Within r²SCAN+rVV10, TaNbO2N2 (P21) (partner: Ag(001)) is found to have an adhesion energy per unit area on Ag(001) calculated with r2SCAN+rVV10 of 1.01 J/m^2 and a ratio of work of adhesion to work of cohesion for the interface with Ag(001) (DFT, r2SCAN+rVV10) of 0.39.
orthorhombic Ti₃GeO₈ (C222) was studied in r2SCAN meta-GGA, where its net magnetization equals 0.00 μ_B/atom.